formula, symmetry, theory, remark, result
RhBaTeO6, "P312, trigonal", MACE-MPA-0 (machine-learned potential), -, elastic constant C44 29.07 GPa; Poisson's ratio (Hill average) 0.317; longitudinal speed of sound in a polycrystal 4.998 km/s; transverse speed of sound in a polycrystal 2.590 km/s; elastic Debye temperature 342.7 K
Ir5W4Ta, "P4/mmm, tetragonal", PET-OMat-S (machine-learned potential), -, elastic constant C44 189.8 GPa; Poisson's ratio (Hill average) 0.275; longitudinal speed of sound in a polycrystal 5.103 km/s; transverse speed of sound in a polycrystal 2.842 km/s; elastic Debye temperature 379.0 K
GaFeV, "I4mm, tetragonal", MACE-MPA-0 (machine-learned potential), -, elastic constant C44 97.42 GPa; Poisson's ratio (Hill average) 0.297; longitudinal speed of sound in a polycrystal 5.399 km/s; transverse speed of sound in a polycrystal 2.899 km/s; elastic Debye temperature 413.4 K
Al3B3As4Sb2, "P3m1, trigonal", SevenNet-l3i5 (machine-learned potential), -, elastic constant C44 28.01 GPa; Poisson's ratio (Hill average) 0.296; Vickers hardness (empirical estimate) 4.899 GPa
Ca6Ba, "R-3, rhombohedral", PET-MAD-S 1.6 (machine-learned potential), -, elastic constant C44 6.40 GPa; Poisson's ratio (Hill average) 0.323; longitudinal speed of sound in a polycrystal 3.621 km/s; transverse speed of sound in a polycrystal 1.852 km/s; elastic Debye temperature 173.1 K
In4Cu5Ni3, "P-3m1, trigonal", PET-OMat-S (machine-learned potential), -, elastic constant C44 15.59 GPa; Poisson's ratio (Hill average) 0.428; longitudinal speed of sound in a polycrystal 3.921 km/s; transverse speed of sound in a polycrystal 1.388 km/s; elastic Debye temperature 191.9 K
CuBaAs, "P-6m2, hexagonal", r²SCAN, -, elastic constant C44 30.72 GPa; Poisson's ratio (Hill average) 0.231; longitudinal speed of sound in a polycrystal 4.190 km/s; transverse speed of sound in a polycrystal 2.477 km/s; elastic Debye temperature 279.3 K
InO, I4/mmm, SG4, -, elastic constant C44 21.55 GPa; Poisson's ratio (Hill average) 0.390
CuSr2, "I4/mmm, tetragonal", PET-OMAD-S (machine-learned potential), -, elastic constant C44 10.54 GPa; Poisson's ratio (Hill average) 0.255; longitudinal speed of sound in a polycrystal 3.043 km/s; transverse speed of sound in a polycrystal 1.745 km/s; elastic Debye temperature 179.3 K
Cu2IrMg3, "P-3m1, trigonal", SevenNet-l3i5 (machine-learned potential), -, elastic constant C44 24.48 GPa; Poisson's ratio (Hill average) 0.375; longitudinal speed of sound in a polycrystal 4.344 km/s; transverse speed of sound in a polycrystal 1.944 km/s; elastic Debye temperature 262.8 K
ZnLaSi, "I4_1md, tetragonal", PET-MAD-S 1.6 (machine-learned potential), -, elastic constant C44 34.14 GPa; Poisson's ratio (Hill average) 0.255; longitudinal speed of sound in a polycrystal 4.325 km/s; transverse speed of sound in a polycrystal 2.479 km/s; elastic Debye temperature 290.1 K
LuKO2, "P6_3/mmc, hexagonal", MACE-MPA-0 (machine-learned potential), -, elastic constant C44 31.56 GPa; Poisson's ratio (Hill average) 0.253; longitudinal speed of sound in a polycrystal 4.844 km/s; transverse speed of sound in a polycrystal 2.784 km/s; elastic Debye temperature 369.1 K
HfFe4Ni, F-43m, PBEsol, -, elastic constant C44 115.3 GPa; highest zone-centre vibration of the computed cell 396.0 cm⁻¹; largest spin moment on one atom 1.780 μB; energy of mixing from HfFe5 and HfNi5 in the F-43m structure 57.98 meV/atom; Poisson's ratio (Hill average) 0.280; longitudinal speed of sound in a polycrystal 5.569 km/s
Mo5Ta2, "R-3m, rhombohedral", MACE-MPA-0 (machine-learned potential), -, elastic constant C44 139.8 GPa; Poisson's ratio (Hill average) 0.338; longitudinal speed of sound in a polycrystal 6.099 km/s; transverse speed of sound in a polycrystal 3.015 km/s; elastic Debye temperature 397.3 K
CuRh4, "R-3m, rhombohedral", PET-OMAD-S (machine-learned potential), -, elastic constant C44 113.4 GPa; Poisson's ratio (Hill average) 0.271; longitudinal speed of sound in a polycrystal 6.062 km/s; transverse speed of sound in a polycrystal 3.397 km/s; elastic Debye temperature 477.1 K
BiSrSe2F, "P4/nmm, tetragonal", PET-MAD-S 1.6+D3(BJ) (machine-learned potential), doubtful: the cell is unstable against strain in DFT, elastic constant C44 9.34 GPa; Poisson's ratio (Hill average) 0.336
SnNiSc, "F-43m, cubic", PBEsol, -, elastic constant C44 36.04 GPa; Poisson's ratio (Hill average) 0.313; longitudinal speed of sound in a polycrystal 5.020 km/s; transverse speed of sound in a polycrystal 2.619 km/s; elastic Debye temperature 327.9 K
RhCoF6, "R-3, rhombohedral", CHGNet 0.3.0 (machine-learned potential), -, elastic constant C44 22.76 GPa; Poisson's ratio (Hill average) 0.202; longitudinal speed of sound in a polycrystal 3.160 km/s; transverse speed of sound in a polycrystal 1.932 km/s; elastic Debye temperature 271.0 K
Pb2FeLiO6, "R3, rhombohedral", SevenNet-0 (machine-learned potential), -, elastic constant C44 37.76 GPa; Poisson's ratio (Hill average) 0.268; longitudinal speed of sound in a polycrystal 4.117 km/s; transverse speed of sound in a polycrystal 2.318 km/s; elastic Debye temperature 329.5 K
YAgS2, P3m1, PBEsol, -, elastic constant C44 9.49 GPa; Poisson's ratio (Hill average) 0.378; longitudinal speed of sound in a polycrystal 4.499 km/s; transverse speed of sound in a polycrystal 1.991 km/s; elastic Debye temperature 237.7 K
Ga3Pt3Sc, "R-3, rhombohedral", MACE-MPA-0 (machine-learned potential), -, elastic constant C44 42.03 GPa; Poisson's ratio (Hill average) 0.336; longitudinal speed of sound in a polycrystal 3.936 km/s; transverse speed of sound in a polycrystal 1.956 km/s; elastic Debye temperature 254.8 K
Hg4N2ICl, P63/mmc, PBEsol, -, elastic constant C44 8.97 GPa; highest zone-centre vibration of the computed cell 695.5 cm⁻¹; energy of mixing from Hg2NCl and Hg2NI in the P63/mmc structure -3.912 meV/atom; Poisson's ratio (Hill average) 0.403; longitudinal speed of sound in a polycrystal 3.092 km/s; transverse speed of sound in a polycrystal 1.244 km/s
NiRuSrO6, "P312, trigonal", SevenNet-l3i5 (machine-learned potential), -, elastic constant C44 33.11 GPa; Poisson's ratio (Hill average) 0.325; longitudinal speed of sound in a polycrystal 5.521 km/s; transverse speed of sound in a polycrystal 2.812 km/s; elastic Debye temperature 398.6 K
Ni2RhTa, "P4/mmm, tetragonal", PET-OMat-S (machine-learned potential), -, elastic constant C44 130.3 GPa; Poisson's ratio (Hill average) 0.306; longitudinal speed of sound in a polycrystal 5.319 km/s; transverse speed of sound in a polycrystal 2.809 km/s; elastic Debye temperature 395.6 K